Computed values

r2SCAN ΔSCF on r2SCAN+rVV10 geometries gives a surface Mg atom (bonded to 5 O, and to O of the adsorbate; level with the adsorbate-free surface's top heavy atom; one of 3 alike) beside intact adsorbed Mo(CO)6 on bare MgO(100) surface (coverage 0.71 per nm²) (remark: its lab check passed, but had no case like this; its calibration, in a metal, may not carry over; a bond of the surface opens) an E_B(Mg 2p3/2) (adsorbate-free surface E_vac = 0, calibrated to one experimental line) of 53.80 eV.